DFT results

crystal & space group & system & method & remark & result & measured \\
\hline
Sc4Te3Se3 & #5 & - & HSE06 & - & average distance from Te to its 4 nearest neighbors 2.880 Å; average distance from Se to its 4 nearest neighbors 2.763 Å & - \\
Sc4BBrCl4 & #12 & - & OFR2 & - & electronic density of states near the Fermi level (within about 0.4 eV) 0.388 states/eV per atom & - \\
NiGe4 & #125 & (101) facet, 7.6 Å slab & r²SCAN & doubtful & surface energy σ 0.5 J m-2 & - \\
PbSn2Sr3Ba3Ge3 & #5 & - & optB86b-vdW & - & electronic density of states near the Fermi level (within about 0.4 eV) 0.443 states/eV per atom & - \\
MgScCu2 & P63/mmc & (10-10) surface, 7.6 Å film & HSE06 & - & electron work function 3.7 eV & - \\
CdZn5Se6 & Cm & Te substituting for Se (site 1 of 6), 1 in 18 & r2SCAN+D3(BJ) & - & ΔE_sub 0.6 eV & - \\
Ge2Mg2SeS2Te & #8 & - & PBEsol & - & hole conductivity effective mass (directional harmonic mean) 0.229 mₑ; median optical excitation energy 2.680 eV; E_mix (ref. Ge2Mg2S3Te and Ge2Mg2Se3Te, both Cm) 0.806 meV atom⁻¹ & - \\
Cs2MgCdSbAs & I212121 & - & LDA & - & cell volume per atom 31 Å^3/atom & - \\
Ir5NbTa3 & #44 & - & r2SCAN+SOC & doubtful: it includes the strain energy of another functional's geometry & formation energy -0.6 eV atom⁻¹ & - \\
γ-CuTi-type AgTi & - & (101) facet, 10.8 Å slab & PBEsol & - & electron work function 4.2 eV & - \\
WSTe & #51 & - & r²SCAN & - & calculated E_g^dir 1.189 eV & - \\
V2MoMn & Fm-3m & Ti substituting for V, 12.5% Ti & HSE12s & - & electronic density of states near the Fermi level (within about 0.4 eV) 0.667 states/eV per atom & - \\
Pt2FeW & #123 & (110) facet, 7.7 Å slab & HSE06 & - & calculated band gap 0.0 eV & - \\
VNbCSn & #187 & (11-20) facet, 7.9 Å slab & r2SCAN+D3(BJ)-ATM & - & electron work function 4.0 eV & - \\
Sn (tin) & #194 & (0001) facet, 3.8 Å layer with hydrogen surface passivation & PBEsol+D3 & - & CBM depth below vacuum 4.1 eV & - \\
As2Se3 (arsenic triselenide) & #164 & - & rVV10 & - & CBM effective mass 0.10 mₑ & As2Se3 (phase not stated): electron mass 0.36 m_e \\
BaAg3Sb2 & C2/m & (110) surface, 8.8 Å film & r2SCAN+SOC & - & electronic density of states near the Fermi level (within about 0.2 eV) 0.202 states/eV per atom & - \\
Al2Ta & #62 & Zr_Ta center, sublattice concentration 1/8 & HSE06 & - & electronic density of states near the Fermi level (within about 0.4 eV) 0.302 states/eV per atom & - \\
Pt4Mo & #87 & (100) facet, 12.4 Å slab & HISS & - & calculated band gap 0.0 eV & - \\
Ga3BNP3 & #38 & Va_N^{×} center, pure-element reservoirs, 48-atom supercell & HSE06 & doubtful: it includes the strain energy of another functional's geometry & E_f 2.4 eV & - \\
Al3Ga2PAs4 & #160 & (11-20) facet, 8.0 Å slab & HSE06 & - & ionization potential 5.8 eV & - \\
Au2RhSc3 & #123 & (110) facet, 9.3 Å slab & PET-OMat-S (machine-learned potential) & - & surface energy σ 1.1 J m-2 & - \\
MgNbPt2 & P4/mmm & - & r²SCAN & - & cell volume per atom 16 Å^3/atom & - \\
ReO3 (rhenium trioxide) & #191 & (10-10) facet, 9.3 Å slab & LDA & - & electronic density of states near the Fermi level (within about 0.2 eV) 0.390 states/eV per atom & - \\
MoN (molybdenum mononitride) & #194 & As_Mo center (site 1 of 2), sublattice concentration 1/16 & r2SCAN+SOC & doubtful: it includes the strain energy of another functional's geometry & ΔE_sub 3.6 eV & - \\
CoAuO2 & #166 & (11-20) facet, 10.0 Å slab & r2SCAN+rVV10 & - & total magnetic moment per atom 0.3 μB/atom & - \\
Ga2AgRhLa & #67 & Li_Ag center, sublattice concentration 1/6 & PBEsol & - & ΔE_sub 0.2 eV & - \\
SnCdAsSb & #24 & - & r2SCAN+D3(BJ) & - & formation energy -0.1 eV atom⁻¹ & - \\
YbGa2Al2 & I4/mmm & - & SOGGA & - & electronic density of states near the Fermi level (within about 0.4 eV) 0.326 states/eV per atom & - \\
Rb2FeH4 & I4/mmm & - & MACE-MPA-0 (machine-learned potential) & - & elastic stiffness constant C44 4.99 GPa; largest normal-mode wavenumber at the simulation cell's Brillouin-zone center 1647 1/cm; Poisson's ratio (Voigt–Reuss–Hill average) 0.336; longitudinal wave speed c_L in a polycrystal 3.007 km s⁻¹; polycrystalline shear wave velocity 1.494 km s⁻¹; Debye characteristic temperature from elastic data 181.1 K & - \\
WMo2S4Te2 & Cm & sheet, 2 layers & rev-vdW-DF2 & - & CBM effective mass 0.85 mₑ & - \\
Y2CoZn & P4/mmm & - & MACE-MPA-0 (machine-learned potential) & - & cell volume per atom 21 Å^3/atom & - \\